Q: What does PBEsol give for ordered Hg₀.₂₅Zn₀.₇₅Te [Amm2]?
A: The min. optical phonon freq. at Γ (imag. as negative) is 23.38 cm⁻¹.

Q: What does rVV10 give for Al₂Cd₂Se₅ [P3̄m1] (remark: doubtful: the gap is so narrow that the bands may be crossed or inverted)?
A: The calculated band gap is 0.13 eV.

Q: What does SevenNet-l3i5 (machine-learned potential) give for Ti₂Se [P6₃/mmc] (-1.2% isotropic strain within the (0001) plane) (remark: without LO-TO splitting)?
A: The ω_max(Γ) is 330 cm⁻¹.

Q: What does PET-MAD-S 1.6 (machine-learned potential) give for Pd₃Si [C2/m]?
A: The heat of formation is -0.54 eV per atom.
In experiments on Pd3Si (Pnma), the formation enthalpy is -253 kJ/mol (298 K).

Q: What does PBEsol give for SnLaSbS₆ [P312] (remark: without LO-TO splitting)?
A: The ω_max(Γ) is 331 cm⁻¹.

Task: estimate the r2SCAN result for strontium peroxide (SrO₂) [Cmcm] (under uniaxial strain of -3% in the [100] direction).
Answer: ΔE vs. the undeformed cell 0.513 meV per atom and stress along the uniaxial loading direction (positive for tension) -0.307 GPa

Task: estimate the PBEsol result for Zn₄Cd₂S₂TeSe₃ [C2] (remark: doubtful).
Answer: ε(0) 10.8

Task: estimate the PBEsol result for NiAl5 [I4/mcm].
Answer: electrical resistivity at 300 K 12.3 micro-ohm cm